First-principles data

* Ga<sub>4</sub>As<sub>3</sub>Sb [P-43m, cubic]: LDA (remark: doubtful: the gap is so narrow that the bands may be crossed or inverted) theoretical smallest direct gap 0.045 eV [experiment: GaAs0.75Sb0.25 (alloy, F-43m): band gap = 1.08 eV (film, 300 K, photoemission)]
* Sc2Ti2Ni7Pd5 [I-42m], +3% biaxial strain in the (001) plane: MACE-MPA-0 (machine-learned potential) volume 14 Å³/atom
* PdK<sub>4</sub>P<sub>2</sub> [R-3m, rhombohedral]: PET-OMat-S (machine-learned potential) elastic constant C44 5.57 GPa, Poisson's ratio (Hill average) 0.299, longitudinal speed of sound in a polycrystal 3.541 km/s, transverse speed of sound in a polycrystal 1.896 km/s, elastic Debye temperature 193.1 K
* ReNa<sub>2</sub>F<sub>6</sub> [P-3m1, trigonal]: OFR2 magnetic moment 0.3 μB/atom
* Ta3W13 [Amm2], at 7.5 GPa: r2SCAN lattice constant a 6.332 Å, lattice constant b 8.960 Å, lattice constant c 8.968 Å, density 19.14 g/cm³, mean distance to the nearest neighbour 2.729 Å, shortest distance from Ta to its first shell of neighbours 2.739 Å
* Cr<sub>2</sub>LuYO<sub>8</sub> [I-4m2, tetragonal], (001)-layered antiferromagnetic order: r2SCAN volume 13 Å³/atom
* HfK<sub>2</sub>Br<sub>5</sub>I [I4mm, tetragonal]: SCAN (remark: doubtful: it includes the strain energy of another functional's geometry) formation energy -1.9 eV/atom
* Pt<sub>4</sub>LaSi [Cmmm, orthorhombic]: AM05 formation energy -0.9 eV/atom
* MgNiCe [P-62m, hexagonal]: r2SCAN formation energy -0.2 eV/atom
* Ba3Sr3Zn2CdGa3 [Imm2]: r2SCAN density 4.841 g/cm³, mean distance to the nearest neighbour 3.451 Å, lattice constant a 5.670 Å, lattice constant b 16.98 Å, lattice constant c 8.034 Å, mean distance from the Ga site to its 8 nearest neighbours 3.473 Å
* Zr<sub>3</sub>HfY<sub>4</sub>O<sub>14</sub> [R-3m, rhombohedral]: PBEsol volume 13 Å³/atom
* C8H8Br4 [P21/c]: r2SCAN+D3(BJ) (remark: without LO-TO splitting) highest zone-center phonon 3126 cm-1